Calculated properties

compound, case, theory, remark, segregation energy from a substitutional site in bulk Cu (negative if bound) [eV]
Ta-doped Σ19(331)[1-10] symmetric tilt GB of fcc Cu, "substituting on the most open Cu site, one solute atom per 1.11 nm²", r2SCAN, this method missed its lab check, -0.30